Calculated properties

- hydroxylated α-Al<sub>2</sub>O<sub>3</sub>(0001) slab bearing 15.3 bridging OH per square nanometer of surface, band of the O-H stretch of hydrogen-bonded OH bonded to two Al (one mode per cell) at the reacting site after the step O-H* + SiH3(NSi2H6) → O-SiH3* + disilazane, simulation cell of 1.4 nm²: PBEsol (remark: such values missed their lab check in r2SCAN+rVV10; the product may have lower forms) harmonic frequency ω 3607 cm^-1
- aluminum nitride, C<sub>N</sub>–Ge<sub>Al</sub>, q = 0, point group Cs: RPBE at r2SCAN's lattice d(C–Ge) at the defect 1.852 Å
- gallium(III) nitride, Co<sub>Ga</sub> center, +2 charge state, 1 × 10²⁰ defects per cm³, excluding scattering by free carriers, isotropic average: r2SCAN + T-matrix and Boltzmann transport (remark: this method missed its lab check on dopants that give free carriers; the defect's scattering is probably a little low; the change in the bonds probably reaches beyond the atoms calculated) relative reduction in κ<sub>ph</sub> (300 K) 33 %, increase in thermal resistivity at room temperature 2.1 m K/kW
- amorphous In-Ga mixed oxide with a molar In-to-Ga ratio of 1:1, O atom (neighbours Ga at 1.85 Å (which has 4 O), In at 2.00 Å (5 O), In at 2.03 Å (5 O); 2.68 Å from the defect) at an O vacancy holding one H (charge +1; as H on metal; the missing O was bonded to 3 In and 1 Ga; nearest metals Ga at 1.9 Å, In at 2.3 Å, In at 2.6 Å, In at 2.7 Å and Ga at 3.6 Å): r2SCAN ΔSCF (remark: not checked against measurements; a learned potential made the glass; without the cell's charged background, about 0.2 eV higher per unit of positive charge) O 1s binding energy relative to the average for oxygen in the defect-free film 0.40 eV
- IGZO (space group #10), Li<sub>Zn</sub>–Zn<sub>Ga</sub>, Ga and Zn ordered in rows, charge +1, spin 3/2, about C1 symmetry, nucleus: O with 1 Ga at 1.93 Å and 2 Zn at 2.06 to 2.08 Å, 5.87 Å from the atom with the most spin: r2SCAN on HSE06 geometries ¹⁷O quadrupole coupling constant -5.96 MHz, N↑ − N↓ in the atom's Voronoi cell 0.494 electrons
- amorphous In-Ga mixed oxide with a molar In-to-Ga ratio of 1:5, O atom (bonded to 2 In and 1 Ga; 2.80 Å from the defect) at an O vacancy holding one H (charge -1; as H on metal; the missing O was bonded to 1 In and 2 Ga; nearest metals Ga at 1.3 Å, Ga at 1.8 Å, In at 2.4 Å, Ga at 3.1 Å and Ga at 3.6 Å): HSE06 on r2SCAN geometries (remark: such values missed their lab check; a learned potential made the glass; the structure isn't a minimum in HSE06; it may ionize in a larger cell; metals trap two of the electrons, and in HSE06 such forms are almost never as stable as charge +1) C_Q(¹⁷O) 6.23 MHz
- the reaction Rh(acac)2* + O* → Rh(CH3C(O)CHC(CH2)O)(acac)* + OH* on Rh(100), acac: acetylacetonate: rev-vdW-DF2 (remark: this method missed its lab check) activation energy E<sub>a</sub> (reference: reactants adsorbed separately) 0.76 eV
- CH<sub>3</sub>C(C)CH(ads) → CH<sub>3</sub>CCH(ads) + C(ads) on mixed-terminated (Al/Co) CoAl(110): r2SCAN+rVV10//rev-vdW-DF2 (remark: not checked against measurements; the slab's lower magnetic state isn't used) ΔE<sub>rxn</sub> (species adsorbed separately) -0.96 eV
- monoclinic hafnia, Si<sub>Hf</sub>–Cu<sub>i</sub>, charge -1, atom: Cu with 5 O at 2.04 to 2.42 Å, 1 Si at 2.16 Å and 3 Hf at 2.73 to 2.80 Å, part of the defect: HSE06 ΔSCF on r2SCAN geometries (remark: such values missed their lab check, which had only other elements) Cu 2p BE shift referenced to the copper-on-hafnium defect with charge -3 1.62 eV
- otherwise bare Ge(001)-(2×1), reaction AsH2* → AsH* + H* (decomposition of an adsorbed fragment; the group's H moves to a surface Ge atom that is bonded to its site, and its As atom bonds to a surface Ge atom that is bonded to its site) at neighbouring atoms of two dimers in one row (Ge-AsH2 and Ge-H), surface supercell of 2.56 nm²: RPBE//r2SCAN+rVV10 (remark: r2SCAN+rVV10 missed its lab check on barriers) E<sub>a</sub> 0.58 eV, reverse reaction barrier 0.62 eV
- chd adsorbed on Ru(0001) precovered with 5.9 Cl per nm², 1.02 nm² cell, chd: 1,3-cyclohexadiene: rev-vdW-DF2 (remark: this method missed its lab check on clean surfaces) adsorption energy ΔE<sub>ads</sub> (exothermic negative) -1.17 eV, change in adsorption energy relative to the clean surface (positive = weaker binding) 1.30 eV
- silicon, Au<sub>Si</sub>–Ge<sub>Si</sub>, spin state with total moment 2 μB for defect charge +1 and 3 μB for defect charge 0: HSE06 (remark: the spin is unsure; from an extrapolated curve; such barriers missed their lab check, and real ones can be far lower) classical activation energy for hole capture at charge 0, from the CC diagram 0.06 eV
- gaseous Sb(NMe2), name: (dimethylamido)antimony: binary-encounter-Bethe (BEB) theory on G0W0 levels//ωB97X-D3(BJ) (remark: this method missed its lab check; a ground state's spin is unsure) maximum total electron-impact ionization cross section 13.8 Å²
- amorphous In-Ga mixed oxide with a molar In-to-Ga ratio of 2:1, O atom (bonded to 1 In and 3 Ga; to 3 Ga without the defect; 2.60 Å from the defect) at interstitial H (charge -1; as H on metal; nearest metals In at 1.9 Å, In at 1.9 Å, Ga at 2.3 Å, In at 3.2 Å and Ga at 3.3 Å): LAK on r2SCAN geometries (remark: such values missed their lab check; a learned potential made the glass; usually not the lowest form at this charge) C_Q(¹⁷O) 3.29 MHz
- subsurface hydrogen occupying an interstitial position in W(110), least strongly bound atom of the H adlayer (10.5 nm⁻², 6 per cell), lowest-energy site at a depth of up to 2.15 Å, other adatoms remaining on the surface: RPBE on rescaled rev-vdW-DF2 geometries (remark: the same calculation in rev-vdW-DF2 missed its lab check on pure metals) relative energy (on-surface hydrogen taken as zero) 1.32 eV
- otherwise clean InAs(110) surface, reaction PH3(g) + CH3* → PH2* + CH4(g) (exchange with a surface group; the molecule's H atom bonds to the surface group's C atom, and the rest of the molecule stays on the surface) at a surface In atom, adjacent As-H group, surface supercell of 1.57 nm²: rev-vdW-DF2//r2SCAN+rVV10 (remark: not checked against measurements) transition-state energy relative to the adsorbed state 1.02 eV, relative energy of the transition state (zero = separated reactants) 0.41 eV, energy barrier of the reverse surface reaction, from adsorbed products 1.46 eV